Calculated properties

compound & system & method & result \\
\hline
aqueous species Hg(NH₃)₂(H₂O)₃²⁺ & TBP geometry, singlet & B3LYP-D4/C-PCM with no outer waters & mercury–nitrogen bond distance for the ammine ligand 2.118 Å; shortest Hg–O(aqua) bond length 2.684 Å; longest Hg–O(H2O) bond 2.720 Å \\
aqueous [Hg(NH3)6]²⁺ & octahedral, singlet & B3LYP-D4/C-PCM with no outer waters & mercury–nitrogen bond distance for the ammine ligand 2.472 Å \\